DFT results

DFT-r2SCAN predicts that famatinite-type Cu3AsSe4 has a volume per atom of 21.4 Å³/atom.